DFT results

GGA-PBEsol predicts that a single Cu adatom on Si(100)-(2×1), with one OH and one H on each dimer, and every OH on the same side of the row (unreacted with the surface) (remark: the same calculation in r2SCAN+rVV10 missed its lab check; an atom lies within the surface) has a binding energy against the free atom (positive if bound) of 2.64 eV.

r2SCAN+rVV10 predicts that a single Ag adatom on α-cristobalite SiO2(101) with 4.9 F per nm² (unreacted with the surface) (remark: this method missed its lab check) has a binding energy against the free atom (positive if bound) of 0.24 eV.